{"compound": "amorphous InGaZnO4", "system": "O atom (bonded to 1 In and 2 Ga at 1.86 to 2.16 Å), defect-free, quenched sample 3", "method": "HSE06 on r2SCAN geometries", "remark": "such values missed their lab check; a learned potential made the glass", "¹⁷O NMR quadrupolar coupling parameter C_Q [MHz]": 5.75}